Calculated properties

Compound; Symmetry; Method; Result
monoclinic Ca4SOF4; C2/m; DFT (r2SCAN); calculated bandgap 4.75 eV
rhombohedral MgAcGeBr; R-3m; r2SCAN+D3(BJ); ΔHf -1.32 eV/atom